Computed values

compound	space group	case	functional	result
ZnPtCa2	Amm2	(010) surface, 8.4-Å-thick slab	DFT-PBEsol	electronic density of states near the Fermi level (within about 0.2 eV) 0.522 states/eV per atom
TiSiO4	P2/c	(001) surface, 8.9-Å-thick slab	DFT-PBEsol	average nearest-neighbour interatomic distance 1.798 Å; film thickness (nucleus to nucleus) 7.498 Å; minimum atomic pair distance r_min 1.735 Å